Computed values

Q: What does HISS give for a Si vacancy near the interface of SiO2 on Si(001) under 1.5% biaxial compression (depth 2.1 Å in Si (interface 1), site coordinated by 4 Si) (remark: one site in one model; one charge is only metastable; not converged with the cell's size; the same calculation in HSE06 missed its lab check)?
A: The Et − Ev (+2/+1), Si is -0.16 eV.

Q: What does r2SCAN give for near-interfacial nitrogen vacancy in the Si3N4/Si(111) system (2.2 Å deep in the a-Si3N4 layer measured from interface 2, bonded to 3 Si) (remark: one site in one model; one charge is only metastable; the same calculation in HSE06 missed its lab check)?
A: The Et − Ev (0/-1), Si is -0.62 eV.